According to r2SCAN on HSE06 geometries, K at the Al position (K_Al) in aluminum nitride (charge +1, spin 3/2, about C3v symmetry, nucleus: N with 3 Al at 1.89 to 1.91 Å and 1 K at 2.33 Å, with the most spin, mean of 3 alike) (remark: a state with opposed spins is lower; the ground state is unsure; in a test radical the isotropic part was over 25% off the all-electron value) has an a_iso(¹⁴N) of 15.0 MHz and a dipolar hyperfine coupling T of ¹⁴N (A∥ = A_iso + 2T) of 12.3 MHz.